Computed values

Crystal & Case & Functional & Remark & Log10 of the uptake rate on W(110) over that on fluorinated Si3N4 (150 °C) & Log10 of the uptake rate on W(110) over that on fluorinated Si3N4 (250 °C) & Log10 of the uptake rate on W(110) over that on fluorinated Si3N4 (350 °C) \\
\hline
bare W(110) versus amorphous Si3N4 with 4.3 F and 4.3 NH per nm² & initial uptake of tetrakis(dimethylamido)hafnium after the inhibitor aniline (100 Pa; a layer with a one-molecule gap in each cell wherever it stays), precursor gas at 10 Pa & transition-state theory on r2SCAN+rVV10 (no better than guessing on published processes) & this method missed its lab check on sticking probabilities; first steps on ideal surfaces, not a film's selectivity; one patch of a glass that a learned potential made; the slab has a lower form; this approach missed its lab check on selectivity; uptake on W(110) may be too high & 0.7 & 2.4 & 3.6 \\